Computed values

Within MEAM (force field), MoPt in Pmma, no. 51 ((010)-plane biaxial strain: -2.4%, cell clamped out of plane) is found to have a lowest ω<sub>opt</sub>(Γ) (< 0 if imaginary) of 89.05 cm^-1.